| crystal | case | functional | remark | initial-state oxygen 1s core-electron binding energy minus its mean value in the film without defects [eV] | initial-state O 1s core-level shift (CLS) from the same atom's binding energy in the pristine structure [eV] |
|---|---|---|---|---|---|
| amorphous indium-zinc oxide (2:1 In:Zn) | O atom (neighbours Zn at 1.96 Å (which has 4 O), In at 2.18 Å (5 O), In at 2.19 Å (6 O), In at 2.20 Å (5 O); 2.42 Å from the defect) at an O vacancy (charge +2; the missing O was bonded to 2 In and 2 Zn; nearest metals Zn at 2.1 Å, In at 2.4 Å, Zn at 2.5 Å, In at 2.7 Å and In at 3.2 Å) | r²SCAN | not checked against measurements; a learned potential made the glass; without the cell's charged background, about 0.2 eV higher per unit of positive charge; with the core hole its sign may differ | 0.15 | 0.69 |
| amorphous 3:2:1 indium-gallium-zinc oxide | O atom (bonded to 3 In; 2.75 Å from the defect) at an O vacancy holding one H (charge +1; as H on metal; the missing O was bonded to 4 In; nearest metals In at 2.0 Å, In at 2.2 Å, In at 2.2 Å, In at 2.3 Å and Ga at 3.3 Å) | r²SCAN | not checked against measurements; a learned potential made the glass; without the cell's charged background, about 0.2 eV higher per unit of positive charge; with the core hole its sign may differ | -0.27 | 0.10 |
| amorphous 1:2:1 indium-gallium-zinc oxide | O atom (bonded to 1 In and 2 Ga; to 1 In, 2 Ga and 1 Zn without the defect; 2.12 Å from the defect) at an O vacancy holding one H (charge +1; as H on metal; the missing O was bonded to 1 In and 2 Ga; nearest metals Ga at 1.8 Å, Ga at 2.2 Å, In at 3.3 Å, In at 3.4 Å and Ga at 3.5 Å) | r²SCAN | not checked against measurements; a learned potential made the glass; without the cell's charged background, about 0.2 eV higher per unit of positive charge; with the core hole its sign may differ | -0.04 | 0.23 |
| a-InGaZnO4 | O atom (bonded to 1 In, 1 Ga and 1 Zn; 3.07 Å from the defect) at an O vacancy with one H 2.7 Å away (charge -1; as H on metal; the missing O was bonded to 1 In and 3 Zn; the metals nearest to the vacant site are In at 1.4 Å, Zn at 2.2 Å, Zn at 2.4 Å, Zn at 3.0 Å and In at 3.2 Å) | r²SCAN | not checked against measurements; a learned potential made the glass; metals trap two of the electrons, and in HSE06 such forms are almost never as stable as charge +1; includes a lasting rearrangement of the glass; without the cell's charged background, about 0.2 eV higher per unit of positive charge; with the core hole its sign may differ | -0.28 | 0.05 |